Calculated properties

Q: What does r2SCAN+rVV10 give for Mn3Cr3Te8 (space group R-3m)?
A: The electrons per atom (filled shells, Mn 3d) is 5.4, the band centre from the Fermi level (filled shells, Mn 3d) is -3.89 eV, the electrons per atom (filled shells, Cr 3d) is 4.8, the band centre from the Fermi level (filled shells, Cr 3d) is -2.54 eV, the electrons per atom (filled shells, Te 5s) is 1.8 and the band centre from the Fermi level (filled shells, Te 5s) is -11.49 eV.

Q: What does DFT (r2SCAN) give for Y3Ru2Ge3 (space group Cmcm, No. 63)?
A: The electrons per atom (filled shells, Ge 4p) is 2.9 and the band centre from the Fermi level (filled shells, Ge 4p) is -2.92 eV.

Q: What does r2SCAN+rVV10 give for Cs2LiIrCl6 (space group P-3m1, No. 164)?
A: The electrons per atom (filled shells, Cs 5p) is 6.0, the band centre from the valence band top (filled shells, Cs 5p) is -7.30 eV, the electrons per atom (filled shells, Ir 5d) is 7.4, the band centre from the valence band top (filled shells, Ir 5d) is -2.20 eV, the electrons per atom (filled shells, Cl 3p) is 5.5 and the band centre from the valence band top (filled shells, Cl 3p) is -2.98 eV.

Task: estimate the r2SCAN+rVV10 result for Rb2PbSb2 (space group C2/m, No. 12).
Answer: electrons per atom (filled shells, Sb 5s) 1.7, band centre from the valence band top (filled shells, Sb 5s) -8.81 eV, electrons per atom (filled shells, Sb 5p) 3.8 and band centre from the valence band top (filled shells, Sb 5p) -2.02 eV